Calculated properties

Crystal; System; Method; Remark; Result
amorphous Ta₃₆Si₁₄N₅₀ with one added Y atom; relaxed from the largest voids, site-averaged; RPBE on r²SCAN geometries; "not checked against measurements; a learned potential made the glass; the glass settled further at some sites"; solution energy referenced to bulk Y -1.72 eV
a-Zr₂Al₂O₇; one He atom, guest in the most stable position of one cell, its centre 2.18 Å from the nearest atom of the empty glass, nearest guest–host pair He–O at 2.32 Å; rev-vdW-DF2 on r²SCAN+rVV10 geometries; "not checked against measurements; a learned potential made the glass"; solution energy E_sol (gas-phase reference, negative = bound) 0.53 eV